Calculated properties

Crystal	Symmetry	Case	Theory	Remark	Result
TiSn2NbSe8	P3m1	-	HSE06+D3(BJ)	-	density of states within about 0.4 eV of the Fermi energy 0.198 states/eV per atom
B3 BeS	-	-	PBEsol+D3(BJ)	-	average electron effective mass 0.35 m_0
rhombohedral KScSSe	R3m	-	MACE-MPA-0 (machine-learned potential)	-	ΔE_f -1.7 eV atom⁻¹
full-Heusler Co2FeAl	-	-	r2SCAN	-	average volume per atom 11 A^3/atom
orthorhombic ordered AlP0.625As0.375	Amm2	-	r2SCAN	-	calculated bandgap energy 1.7 eV
Cu2CdIn2Se5	Cm	+1.6% biaxial strain in the (001) plane	r2SCAN	-	average volume per atom 26 A^3/atom
cubic V7Ag intermetallic	Im-3m	-	HSE06	without LO-TO splitting	highest-frequency Γ mode without LO–TO splitting 314 cm-1
hexagonal Mg2Sc2O5 (magnesium scandium oxide)	P63/mmc	-	PBEsol	-	Debye temperature from elastic constants 594.1 K
tetragonal U2RhCd8 intermetallic	P4/mmm	-	PBEsol	-	cell parameter a 5.384 Å; cell parameter along the c axis 8.312 Å; mass density 10.19 g cm⁻³; mean nearest-neighbor separation 2.724 Å
monoclinic Mg2SnO4 (magnesium tin oxide)	C2/m	-0.75% uniaxial strain along [100]	MVS	-	average electron effective mass 0.33 m_0
hcp La	P63/mmc	-	PBEsol	doubtful	density of states within about 0.2 eV of the Fermi energy 1.845 states/eV per atom
YAsSb	P4/nmm	-	PET-OMat-S (machine-learned potential)	-	ΔE_f -0.8 eV atom⁻¹
hexagonal ZrPdSi (zirconium palladium silicide)	P63mc	-	PBEsol	-	ΔE_f -0.9 eV atom⁻¹
tetragonal ordered W1.5Mo0.5CuCo5	P4/mmm	-	r2SCAN	-	magnetic moment per atom 0.3 μB per atom
rhombohedral ordered Mg0.5Hg0.25Zn0.25Se	R3m	-	r2SCAN	-	hole effective mass (harmonic mean over directions) 0.324 m_0
orthorhombic Hf7NbC2N2	Pmm2	-	r2SCAN	-	average volume per atom 15 A^3/atom